Computed values

monolayer of MoS2, then modified (added O: 5.7 per nm²), recoil ejection of SO3 from the surface, kick along the outward normal to the group SO3 as a whole with ligands that it shared with its neighbours, which has 1 S-Mo, 1 S-O and 1 O-Mo bonds to the surface and whose S lies 1.18 Å below the highest atom, 1.40 nm² cell at 0 K, one trajectory after a recoil of 3.903 eV by r²SCAN molecular dynamics (remark: may be off, as the trajectory didn't conserve energy well) => greatest force pulling the SO3 back 4.07 eV/Å, rise of the SO3 at the greatest force 0.400 Å, angle of its flight from the normal (as the SO3 comes clear) 42 degrees, kinetic energy of its lateral motion (as the SO3 comes clear) 0.45 eV, kinetic energy of its rotation and vibration (as the SO3 comes clear) 0.15 eV, kinetic energy of the slab (as the SO3 comes clear) 0.59 eV